Task: estimate the HSE06 on r2SCAN geometries result for an O atom (bonded to 2 In and 2 Zn at 1.90 to 2.28 Å) (the higher in coupling of 2 such) in amorphous InGaZnO4 (cooled at 270 K/ps) (defect-free, quenched sample 6) (remark: such values missed their lab check; a learned potential made the glass).
Answer: quadrupole coupling C_Q of ¹⁷O 1.33 MHz